At the DFT-HSE06 level, the (110) surface of CsCl-type CsH in Pm-3m (10.9 Å film) shows a CBM depth below vacuum of 0.80 eV.

According to DFT (LDA), the (112̄0) face of Si₅Sn in #156 (6.0 Å layer with hydrogen surface passivation) has a CBM depth below vacuum of 3.50 eV.

At the HSE06@PBE level, the (100) face of PbFCl-type BaClH (t_film = 10.9 Å) shows a CBM depth below vacuum of 0.95 eV.

According to DFT-PBEsol, the (112̄0) face of CGeSn₂ in #160 (t_film = 7.9 Å) has a CBM depth below vacuum of 4.01 eV.

According to DFT-PBE, the (112̄0) face of Ba₂Cl₂PRb in #187 (t_film = 8.9 Å) has a CBM depth below vacuum of 1.84 eV.

According to rev-vdW-DF2, a two-dimensional structure of B₂CSe in #160 (3 ML) has a CBM depth below vacuum of 3.84 eV.

According to DFT (LDA), the (112̄0) face of AgCl₂Li in #160 (t_film = 4.0 Å) has a CBM depth below vacuum of 3.36 eV.

According to BLYP, the (110) face of antifluorite Cl₆K₂Pt (t_film = 10.3 Å) has a CBM depth below vacuum of 4.69 eV.

At the PBE+D3(BJ) level, a sheet of BiSbSeTe2 in R3m (2 layers) (remark: doubtful) shows a CBM depth below vacuum of 4.43 eV.

At the PBE0@PBE level, the (110) surface of HfSiO4 in I41/amd (4.6 Å film) shows a CBM depth below vacuum of 2.95 eV.

At the rSCAN level, the (112̄0) face of B₂NP in #160 (t_film = 7.2 Å) shows a CBM depth below vacuum of 4.73 eV.

At the DFT-r2SCAN level, a two-dimensional structure of ordered W₀.₅Mo₀.₅Te₂ in #51 (number of layers: 1) shows a CBM depth below vacuum of 3.70 eV.